Simulation summary

At the r²SCAN+rVV10//rev-vdW-DF2 level, NH2 adsorbed on Ru(0001) precovered with 1.3 chd per nm² (1.59 nm² cell, chd: 1,3-cyclohexadiene) (remark: the same calculation in rev-vdW-DF2 missed its lab check on clean surfaces; the search may have missed a lower arrangement of the layer; the clean surface's cell may differ in width) shows an adsorption energy penalty vs. the clean surface (positive = weaker binding) of 0.14 eV. At the rev-vdW-DF2 level, SiH3SiH2 adsorbed on Mo(110) precovered with 2.9 (CH3)3CN per nm² (1.75 nm² cell) (remark: this method missed its lab check on clean surfaces; an adsorbed state may be short-lived; the clean surface's cell may differ in width) shows an adsorption energy penalty vs. the clean surface (positive = weaker binding) of 0.10 eV. According to r²SCAN+rVV10//rev-vdW-DF2, SiH3 on Ir(111) with 7.8 preadsorbed Si atoms per nm² (simulation cell of 1.03 nm² in the surface plane) (remark: the same calculation in rev-vdW-DF2 missed its lab check on clean surfaces; an adsorbed state may be short-lived) has an adsorption energy penalty vs. the clean surface (positive = weaker binding) of 0.38 eV. According to RPBE//rev-vdW-DF2, HCl on Rh(111) with 7.0 preadsorbed Cl atoms per nm² (simulation cell of 1.01 nm² in the surface plane) (remark: the same calculation in rev-vdW-DF2 missed its lab check on clean surfaces; it binds differently on the clean surface) has an adsorption energy penalty vs. the clean surface (positive = weaker binding) of -0.10 eV. According to rev-vdW-DF2, Ni(cyclo[CCHCHCHCH])(CH2CHCH2) adsorbed on Al/Ni-terminated NiAl(110) precovered with 0.6 Ni(Cp) per nm² (simulation cell of 1.64 nm² in the surface plane) (remark: this method missed its lab check on clean surfaces; the clean surface's cell may differ in width) has an adsorption energy penalty vs. the clean surface (positive = weaker binding) of -0.02 eV.